Simulation summary

Within r2SCAN, RhNiCaSi$_2$ [I$\bar{4}$m2, #119] is found to have an elastic constant (C11) of 196 GPa, an elastic constant (C12) of 71.1 GPa, an elastic constant (C13) of 92.7 GPa, an elastic constant (C33) of 188 GPa, an elastic constant (C44) of 82.0 GPa and an elastic constant (C66) of 58.4 GPa.

AlPt$_4$Sc$_2$Si$_3$ [P$\bar{4}$m2, #115] was studied in r2SCAN, where its states at the Fermi level per eV per atom of its element (Sc 3d) equals 0.88, its states at the Fermi level per eV per atom of its element (Pt 5d) equals 0.31, its states at the Fermi level per eV per atom of its element (Al 3p) equals 0.30 and its states at the Fermi level per eV per atom of its element (Si 3p) equals 0.36.